CoPt3 (I4/mmm), (100) surface, 3.8 Å film / DFT (r2SCAN) / mean nearest-neighbour distance: 2.549 Å / vertical distance between the film's topmost and bottommost nuclei: 1.855 Å / shortest interatomic distance: 2.533 Å
YIrPtSi2(100) surface (P4/nmm, tetragonal), d_slab = 8.2 Å / DFT (r2SCAN) / mean nearest-neighbour distance: 2.515 Å / vertical distance between the film's topmost and bottommost nuclei: 6.462 Å / shortest interatomic distance: 2.346 Å
Ta4Pd(010) surface (Fmmm, orthorhombic), d_slab = 9.0 Å / DFT (r2SCAN) / mean nearest-neighbour distance: 2.766 Å / vertical distance between the film's topmost and bottommost nuclei: 6.739 Å / shortest interatomic distance: 2.727 Å
ZrNbCAs (P-3m1), (11-20) surface, 5.0 Å film / DFT (r2SCAN) / mean nearest-neighbour distance: 2.289 Å / vertical distance between the film's topmost and bottommost nuclei: 3.952 Å / shortest interatomic distance: 2.120 Å
AuCu3-type USn3(111) surface, d_slab = 5.2 Å / DFT (PBEsol) (remark: not the ground state) / mean nearest-neighbour distance: 3.188 Å / vertical distance between the film's topmost and bottommost nuclei: 2.854 Å / shortest interatomic distance: 3.177 Å
Sr2InAs2(100) surface (Cmc21, orthorhombic), d_slab = 6.5 Å / DFT (PBEsol) / mean nearest-neighbour distance: 2.822 Å / vertical distance between the film's topmost and bottommost nuclei: 4.747 Å / shortest interatomic distance: 2.565 Å
Cr2Pd2C (R-3m), (10-11) surface, 7.2 Å film / DFT (r2SCAN) (remark: doubtful) / mean nearest-neighbour distance: 2.214 Å / vertical distance between the film's topmost and bottommost nuclei: 6.449 Å / shortest interatomic distance: 1.925 Å
Ti3MoGa2(100) surface (Cmmm, orthorhombic), d_slab = 4.3 Å / DFT (r2SCAN) / mean nearest-neighbour distance: 2.640 Å / vertical distance between the film's topmost and bottommost nuclei: 2.483 Å / shortest interatomic distance: 2.482 Å
indium bismuthide (InBi) (I4/m, tetragonal), (110) surface plane, d_slab = 8.5 Å / DFT (r2SCAN) / mean nearest-neighbour distance: 3.183 Å / vertical distance between the film's topmost and bottommost nuclei: 7.260 Å / shortest interatomic distance: 3.149 Å
TiTaZnC(11-20) surface (R3m, rhombohedral), d_slab = 6.1 Å / DFT (r2SCAN) / mean nearest-neighbour distance: 2.150 Å / vertical distance between the film's topmost and bottommost nuclei: 4.680 Å / shortest interatomic distance: 2.004 Å
Y2FeGa6, thin (111)-oriented layer, about 15 Å thick, orientation given in the ordered crystal's axes, with indium in place of the outermost gallium / DFT (PBEsol) / mean nearest-neighbour distance: 2.585 Å / thickness d from the bottommost to the topmost atom: 13.85 Å / nearest-neighbor distance between a substituted site and the rest of the film: 2.685 Å
Ca4AuAgN2 (Amm2), (010) surface, 5.3 Å film / DFT (r2SCAN) / mean nearest-neighbour distance: 2.423 Å / vertical distance between the film's topmost and bottommost nuclei: 3.847 Å / shortest interatomic distance: 2.202 Å
Ca2Pd2Cu(100) surface (Immm, orthorhombic), d_slab = 6.4 Å / DFT (r2SCAN) / mean nearest-neighbour distance: 2.660 Å / vertical distance between the film's topmost and bottommost nuclei: 4.314 Å / shortest interatomic distance: 2.494 Å
MgY2S3(110) surface (I4/mmm, tetragonal), d_slab = 10.7 Å / DFT (r2SCAN) / mean nearest-neighbour distance: 2.601 Å / vertical distance between the film's topmost and bottommost nuclei: 8.540 Å / shortest interatomic distance: 2.496 Å
CaAg2GaS4 (I-42m), (100) surface, 6.8 Å film / DFT (r2SCAN) / mean nearest-neighbour distance: 2.384 Å / vertical distance between the film's topmost and bottommost nuclei: 6.030 Å / shortest interatomic distance: 2.255 Å
WIrO4(010) surface (Cmmm, orthorhombic), d_slab = 13.4 Å / DFT (r2SCAN) / mean nearest-neighbour distance: 1.961 Å / vertical distance between the film's topmost and bottommost nuclei: 12.51 Å / shortest interatomic distance: 1.910 Å
Au5Cu4, (001) film, about 7 Å thick, with Zn for the outermost Au / DFT (PBEsol) / mean nearest-neighbour distance: 2.510 Å / thickness d from the bottommost to the topmost atom: 5.025 Å / nearest-neighbor distance between a substituted site and the rest of the film: 2.487 Å
Au4Cu5Zn, thin (100)-oriented layer, about 13 Å thick, orientation given in the ordered crystal's axes, with platinum in place of the outermost gold / DFT (PBEsol) / mean nearest-neighbour distance: 2.548 Å / thickness d from the bottommost to the topmost atom: 11.64 Å / nearest-neighbor distance between a substituted site and the rest of the film: 2.465 Å
Na3LaCl6(11-20) surface (R-3, rhombohedral), d_slab = 10.5 Å / hybrid DFT (HSE06) / mean nearest-neighbour distance: 2.720 Å / vertical distance between the film's topmost and bottommost nuclei: 9.669 Å / shortest interatomic distance: 2.641 Å
Ca3Pd2Ag(110) surface (P4/mmm, tetragonal), d_slab = 7.5 Å / DFT (r2SCAN) / mean nearest-neighbour distance: 2.973 Å / vertical distance between the film's topmost and bottommost nuclei: 5.165 Å / shortest interatomic distance: 2.836 Å
KGaPo2 (I4/mcm), (101) surface, 5.5 Å film / hybrid DFT (HSE06) / mean nearest-neighbour distance: 2.979 Å / vertical distance between the film's topmost and bottommost nuclei: 3.729 Å / shortest interatomic distance: 2.729 Å
yttrium disilicide (YSi2), thin (10-11)-oriented layer, about 8 Å thick, with gallium in place of the outermost silicon / DFT (PBEsol) / mean nearest-neighbour distance: 2.591 Å / thickness d from the bottommost to the topmost atom: 6.481 Å / nearest-neighbor distance between a substituted site and the rest of the film: 2.438 Å
WVS4 (Cm, monoclinic), two-dimensional (2D) nanosheet, 2 ML / r2SCAN+D3(BJ) / mean nearest-neighbour distance: 2.359 Å / thickness d from the bottommost to the topmost atom: 9.031 Å / average interlayer distance d: 6.004 Å
MgVN2 (R-3m), (11-20) surface, 5.8 Å film / DFT (r2SCAN) / mean nearest-neighbour distance: 1.911 Å / vertical distance between the film's topmost and bottommost nuclei: 4.540 Å / shortest interatomic distance: 1.820 Å
Ag7In3 (C2/m), (100) surface, 21.9 Å film / DFT (r2SCAN) / mean nearest-neighbour distance: 2.901 Å / vertical distance between the film's topmost and bottommost nuclei: 20.78 Å / shortest interatomic distance: 2.821 Å
Mg4In3Ga (P4/mmm), (110) surface, 6.8 Å film / DFT (r2SCAN) / mean nearest-neighbour distance: 3.051 Å / vertical distance between the film's topmost and bottommost nuclei: 4.692 Å / shortest interatomic distance: 2.866 Å
RbAgI2 (I-4m2), (100) surface, 4.5 Å film / hybrid DFT (HSE06) / mean nearest-neighbour distance: 2.925 Å / vertical distance between the film's topmost and bottommost nuclei: 5.216 Å / shortest interatomic distance: 2.698 Å
Mn3Sb2(10-11) surface (R-3m, rhombohedral), d_slab = 13.4 Å / DFT (PBEsol) (remark: doubtful) / mean nearest-neighbour distance: 2.539 Å / vertical distance between the film's topmost and bottommost nuclei: 12.60 Å / shortest interatomic distance: 2.425 Å
Ba4PdAu (C2/c), (001) surface, 12.7 Å film / DFT (r2SCAN) / mean nearest-neighbour distance: 3.146 Å / vertical distance between the film's topmost and bottommost nuclei: 9.781 Å / shortest interatomic distance: 3.083 Å
AsP3 (Cm), sheet, 4 layers / r2SCAN+D3(BJ) / mean nearest-neighbour distance: 2.274 Å / thickness d from the bottommost to the topmost atom: 15.19 Å / average interlayer distance d: 4.619 Å
CoV (P63/mmc), (10-10) surface, 8.1 Å film / DFT (PBEsol) / mean nearest-neighbour distance: 2.355 Å / vertical distance between the film's topmost and bottommost nuclei: 6.934 Å / shortest interatomic distance: 2.183 Å
TaNbNi(100) surface (Fddd, orthorhombic), d_slab = 5.0 Å / DFT (r2SCAN) / mean nearest-neighbour distance: 2.510 Å / vertical distance between the film's topmost and bottommost nuclei: 3.820 Å / shortest interatomic distance: 2.460 Å